Computed values

crystal  symmetry  method  result
tetragonal VW₈  I4/mmm, No. 139  r²SCAN  Bader partial charge averaged over V sites 0.86 e; Bader partial charge averaged over W sites -0.11 e
tetragonal KCu₂Se₂  I4/mmm, No. 139  r²SCAN  Bader partial charge averaged over K sites 0.81 e; Bader partial charge averaged over Cu sites 0.43 e; Bader partial charge averaged over Se sites -0.84 e
rhombohedral Cu₂Au₄AlSb  R-3m, No. 166  r²SCAN  Bader partial charge averaged over Cu sites 0.35 e; Bader partial charge averaged over Au sites -0.79 e; Bader partial charge averaged over Al sites 1.99 e; Bader partial charge averaged over Sb sites 0.48 e
trigonal YGaSn  P3m1, No. 156  r²SCAN  Bader partial charge averaged over Y sites 1.59 e; Bader partial charge averaged over Ga sites -0.70 e; Bader partial charge averaged over Sn sites -0.89 e
orthorhombic Mn₅Pt₆Ga  Immm, No. 71  r²SCAN  Bader partial charge averaged over Mn sites 0.96 e; Bader partial charge averaged over Pt sites -0.93 e; Bader partial charge averaged over Ga sites 0.77 e
rhombohedral ordered LiMg₀.₅Hg₂Cd₀.₅  R-3m, No. 166  r²SCAN  Bader partial charge averaged over Li sites 0.88 e; Bader partial charge averaged over Mg sites 1.55 e; Bader partial charge averaged over Hg sites -0.89 e; Bader partial charge averaged over Cd sites 0.24 e
ScZrSb  I4/mmm  r²SCAN  Bader partial charge averaged over Sc sites 1.43 e; Bader partial charge averaged over Zr sites 0.53 e; Bader partial charge averaged over Sb sites -1.96 e
rhombohedral Sc₂Zn₁₆In  R3m, No. 160  r²SCAN  Bader partial charge averaged over Sc sites 1.52 e; Bader partial charge averaged over Zn sites -0.18 e; Bader partial charge averaged over In sites -0.17 e
monoclinic Cs₃Tl₂InCl₆  C2/m, No. 12  r²SCAN+rVV10  Bader partial charge averaged over Cs sites 0.85 e; Bader partial charge averaged over Tl sites 0.73 e; Bader partial charge averaged over In sites 0.78 e; Bader partial charge averaged over Cl sites -0.80 e
monoclinic TlGaP₄O₁₂  C2/m, No. 12  r²SCAN  Bader partial charge averaged over Tl sites 0.89 e; Bader partial charge averaged over Ga sites 2.15 e; Bader partial charge averaged over P sites 3.88 e; Bader partial charge averaged over O sites -1.55 e
tetragonal MgHfAgIn  P4mm, No. 99  r²SCAN  Bader partial charge averaged over Mg sites 1.52 e; Bader partial charge averaged over Hf sites 1.02 e; Bader partial charge averaged over Ag sites -1.49 e; Bader partial charge averaged over In sites -1.05 e
monoclinic Mo₂Ni₈Pd  C2/m, No. 12  r²SCAN  Bader partial charge averaged over Mo sites 0.63 e; Bader partial charge averaged over Ni sites -0.11 e; Bader partial charge averaged over Pd sites -0.38 e